Task: estimate the r²SCAN+rVV10 result for Si2N2O(110) on ferroelectric orthorhombic ZrO2(110), fit 3.
Answer: work of separation 2.49 J m⁻², minimum distance across the interface d_min 1.62 Å and interface dipole barrier 1.70 eV

Task: estimate the DFT (r2SCAN) result for As4La3Th [Cmmm] (species: O2, start: crystal).
Answer: gravimetric O2 uptake in the first step 0.7 %

Q: What does r²SCAN+rVV10 give for Au(110) on BaSe3(100), fit 3 (remark: this method failed a lab check: work of separation)?
A: The work of separation is 0.996 J m⁻².

Task: estimate the r²SCAN+rVV10 result for Sb2Te(0001) on MoSe2(0001) (remark: this method failed a lab check: work of separation).
Answer: work of separation 0.284 J m⁻²

Q: What does r²SCAN+rVV10 with HSE06 band edges give for Zn(0001) in contact with orthorhombic perovskite-type SrHfO3(001)?
A: The electron barrier height is 1.94 eV.

Task: estimate the r²SCAN+rVV10 with HSE06 band edges result for PbS(100) on top of InGaAs2(100) [zincblende (110)], fit 4.
Answer: VBO (film − the substrate) -0.194 eV and CBO (film − the substrate) -0.310 eV

Task: estimate the DFT (r2SCAN) result for Li2Cu3 [P-1].
Answer: calculated band gap Eg 0.00 eV

Task: estimate the r²SCAN+rVV10 with HSE06 band edges result for Im-3m W(110) on P21/c Ca3WO6(010) (remark: this method failed a lab check: a barrier's change between two metals on one substrate).
Answer: electron barrier height 0.438 eV and hole barrier height 4.18 eV